Calculated properties

Q: What does HSE06 on r2SCAN geometries give for B on Si's site at the perfect screw dislocation in Si (space group Fd-3m) (Burgers vector 1/2⟨110⟩, line along ⟨110⟩, core structure: glide set, reconstructed with a double period, one defect per 15.4 Å of line) (remark: the same calculation in r2SCAN missed its lab check)?
A: The binding energy to the dislocation (positive if they attract, Fermi level 0.22 eV above the valence band) is 0.07 eV and the binding energy to the dislocation (positive if they attract, Fermi level 0.95 eV above the valence band) is 0.07 eV.

Q: What does HSE06 on r2SCAN geometries give for Si_As at the Ga core of the 90° Shockley partial dislocation in gallium arsenide GaAs (space group F-43m, No. 216) (Burgers vector 1/6⟨112⟩, line along ⟨110⟩, glide plane (111), core structure: glide set, with the double-period reconstruction, one defect per 16.0 Å of line) (remark: the same calculation in r2SCAN missed its lab check in Si; includes the potential of a charged line, which depends on the cell)?
A: The binding energy to the dislocation (positive if they attract, Fermi level 0.45 eV above the valence band) is 0.60 eV and the binding energy to the dislocation (positive if they attract, Fermi level 1.19 eV above the valence band) is 0.02 eV.

Task: estimate the HSE06 on r2SCAN geometries result for interstitial copper at an a-type threading edge dislocation (TED) in gallium nitride GaN (space group P63mc, No. 186) (Burgers vector 1/3⟨11-20⟩, line along [0001], glide plane (1-100), core structure: 5/7 ring, one defect per 10.4 Å of line) (remark: the same calculation in r2SCAN missed its lab check in Si).
Answer: binding energy to the dislocation (positive if they attract, Fermi level 1.6 eV above the valence band) 3.37 eV and binding energy to the dislocation (positive if they attract, Fermi level 2.8 eV above the valence band) 5.17 eV

Task: estimate the HSE06 on r2SCAN geometries result for H interstitial at the Si-core Lomer dislocation in SiC (space group F-43m, No. 216) (Burgers vector 1/2⟨110⟩, line along ⟨110⟩, glide plane (001), core structure: 5/7 ring, one defect per 12.3 Å of line) (remark: the same calculation in r2SCAN missed its lab check in Si; the crystal between the cell's cores is strongly sheared).
Answer: binding energy to the dislocation (positive if they attract, charge +1) 2.21 eV